DFT results

Q: What does r2SCAN give for MoNi4P (molybdenum nickel phosphide) (space group P21/m)?
A: The volumetric mass density is 8.84 g/cc, the signed distance to the hull of all other phases (positive above) is 43 meV per atom, the energy of cohesion is 4.88 eV per atom and the total density of states (TDOS) at EF is 0.92 per eV per atom.

Q: What does r2SCAN give for Fe2Rh3Si (iron rhodium silicide) (space group P2/m)?
A: The volumetric mass density is 9.58 g/cc, the signed distance to the hull of all other phases (positive above) is 10 meV per atom, the energy of cohesion is 5.53 eV per atom and the total density of states (TDOS) at EF is 0.33 per eV per atom.

Q: What does r2SCAN give for Cs10Pt3Ge4 (cesium platinum germanide) (space group I-42m)?
A: The volumetric mass density is 5.17 g/cc, the signed distance to the hull of all other phases (positive above) is 165 meV per atom and the energy of cohesion is 2.44 eV per atom.

Task: estimate the r2SCAN result for Sr2LaO3 (space group P63/mmc).
Answer: volumetric mass density 5.79 g/cc, signed distance to the hull of all other phases (positive above) 56 meV per atom and energy of cohesion 5.64 eV per atom

Q: What does r2SCAN+rVV10 give for Cu2Ga2TaSe5 (copper gallium tantalum selenide) (space group P-1)?
A: The volumetric mass density is 6.59 g/cc, the signed distance to the hull of all other phases (positive above) is 89 meV per atom, the energy of cohesion is 4.17 eV per atom and the total density of states (TDOS) at EF is 0.19 per eV per atom.

Task: estimate the r2SCAN result for TiRuO4 (titanium ruthenium oxide) (space group Cmmm).
Answer: volumetric mass density 5.59 g/cc, signed distance to the hull of all other phases (positive above) 62 meV per atom, energy of cohesion 5.92 eV per atom and total density of states (TDOS) at EF 0.10 per eV per atom

Q: What does r2SCAN give for Mg3Be4ON4 (space group R-3m)?
A: The volumetric mass density is 3.19 g/cc, the signed distance to the hull of all other phases (positive above) is 2 meV per atom and the energy of cohesion is 5.03 eV per atom.

Q: What does r2SCAN+rVV10 give for MoMn3AlAs4 (molybdenum manganese aluminum arsenide) (space group P4/m)?
A: The volumetric mass density is 6.49 g/cc, the signed distance to the hull of all other phases (positive above) is 155 meV per atom, the energy of cohesion is 3.90 eV per atom and the total density of states (TDOS) at EF is 0.36 per eV per atom.

Q: What does r2SCAN give for Cs36CrAg17Bi18 intermetallic (space group P-1)?
A: The volumetric mass density is 5.41 g/cc, the signed distance to the hull of all other phases (positive above) is 12 meV per atom and the energy of cohesion is 2.05 eV per atom.

Q: What does r2SCAN give for YMn2SnSi (space group I4mm)?
A: The volumetric mass density is 5.95 g/cc, the signed distance to the hull of all other phases (positive above) is 102 meV per atom, the energy of cohesion is 4.15 eV per atom and the total density of states (TDOS) at EF is 0.50 per eV per atom.

Q: What does r2SCAN+U give for CuCd3O4 (copper cadmium oxide) (space group P-4m2)?
A: The volumetric mass density is 6.79 g/cc and the signed distance to the hull of all other phases (positive above) is 99 meV per atom.

Task: estimate the r2SCAN+rVV10 result for Sc2SiTe5 (space group P-1).
Answer: volumetric mass density 5.16 g/cc, signed distance to the hull of all other phases (positive above) 108 meV per atom, energy of cohesion 4.07 eV per atom and total density of states (TDOS) at EF 0.04 per eV per atom

Task: estimate the r2SCAN result for GeNbO4 (space group P21/c).
Answer: volumetric mass density 4.89 g/cc, signed distance to the hull of all other phases (positive above) 90 meV per atom and energy of cohesion 5.89 eV per atom

Q: What does r2SCAN give for La5PbSi2O (space group I4/mcm)?
A: The volumetric mass density is 6.25 g/cc, the signed distance to the hull of all other phases (positive above) is -28 meV per atom, the energy of cohesion is 5.19 eV per atom and the total density of states (TDOS) at EF is 0.56 per eV per atom.

Task: estimate the r2SCAN result for Sr3NiSi5 (strontium nickel silicide) (space group P-62m).
Answer: volumetric mass density 3.83 g/cc, signed distance to the hull of all other phases (positive above) -36 meV per atom and total density of states (TDOS) at EF 0.37 per eV per atom

Task: estimate the r2SCAN+rVV10 result for V4PoTe3 (space group Pmm2).
Answer: volumetric mass density 7.09 g/cc, signed distance to the hull of all other phases (positive above) 3 meV per atom and energy of cohesion 4.24 eV per atom

Q: What does r2SCAN give for cristobalite-type phosphorus oxynitride (space group I212121)?
A: The volumetric mass density is 2.71 g/cc, the signed distance to the hull of all other phases (positive above) is -56 meV per atom and the energy of cohesion is 4.96 eV per atom.

Q: What does r2SCAN give for CuGa2VN4 (copper gallium vanadium nitride) (space group P2221)?
A: The volumetric mass density is 5.78 g/cc, the signed distance to the hull of all other phases (positive above) is 79 meV per atom, the energy of cohesion is 4.76 eV per atom and the total density of states (TDOS) at EF is 0.02 per eV per atom.

Task: estimate the r2SCAN result for PdNbO4 (palladium niobium oxide) (space group Pnna).
Answer: volumetric mass density 5.82 g/cc, signed distance to the hull of all other phases (positive above) 75 meV per atom and energy of cohesion 5.47 eV per atom

Q: What does r2SCAN give for MnVN (manganese vanadium nitride) (space group P4/nmm)?
A: The volumetric mass density is 6.46 g/cc, the signed distance to the hull of all other phases (positive above) is 58 meV per atom and the total density of states (TDOS) at EF is 0.37 per eV per atom.

Task: estimate the r2SCAN result for Ni3Mo2N4 (nickel molybdenum nitride) (space group R-3m).
Answer: volumetric mass density 6.30 g/cc, signed distance to the hull of all other phases (positive above) 213 meV per atom, energy of cohesion 5.01 eV per atom and total density of states (TDOS) at EF 0.67 per eV per atom

Q: What does r2SCAN+rVV10 give for GeSeS (space group Cc)?
A: The volumetric mass density is 4.03 g/cc, the signed distance to the hull of all other phases (positive above) is 4 meV per atom and the energy of cohesion is 3.63 eV per atom.
When GeSeS (β) is measured, the density is 3.6 g/cm³ (after shock compression).

Q: What does r2SCAN give for Ag2IrWO6 (silver iridium tungsten oxide) (space group Cmcm)?
A: The volumetric mass density is 9.18 g/cc, the signed distance to the hull of all other phases (positive above) is 126 meV per atom, the energy of cohesion is 4.93 eV per atom and the total density of states (TDOS) at EF is 0.36 per eV per atom.

Task: estimate the r2SCAN+rVV10 result for Cs2ErInBr6 (cesium erbium indium bromide) (space group C2/c).
Answer: volumetric mass density 4.61 g/cc and signed distance to the hull of all other phases (positive above) 11 meV per atom